Simulation summary

Formula & System & Functional & Remark & Quadrupole coupling C_Q of ¹⁷O [MHz] & Field-gradient asymmetry η \\
\hline
amorphous phase of InGaZnO4 (3 K/ps quench) & O atom (bonded to 2 In, 1 Ga and 1 Zn at 1.95 to 2.29 Å), quenched, defect-free, sample ID 7 & DFT (r2SCAN) & such values missed their lab check; a learned potential made the glass & -1.87 & 0.50 \\